{"compound": "diamond-cubic Ge", "space_group": "Fd-3m, No. 227", "system": "vanadium at a substitutional site, at the measured lattice, charge -1, spin 1, about Td symmetry, nucleus: V with 4 Ge at 2.46 to 2.47 Å, part of the defect and with the most spin", "method": "HSE06", "remark": "not checked against measurements", "CQ(⁵¹V) [MHz]": 0.00}
{"compound": "monoclinic ZrO2", "system": "vanadium substitutional on Zr, charge 0, spin 1/2, about C1 symmetry, nucleus: V with 6 O at 1.76 to 2.35 Å, part of the defect and with the most spin", "method": "r2SCAN on HSE06 geometries", "remark": "not checked against measurements", "CQ(⁵¹V) [MHz]": -9.02}